Calculated properties

With PET-OMat-S (machine-learned potential), we obtain for PNO (I2₁2₁2₁) (under uniaxial strain of -1.6% in the [100] direction) a ΔE vs. the undeformed cell of 0.967 meV per atom and a stress along the uniaxial loading direction (positive for tension) of -1.496 GPa.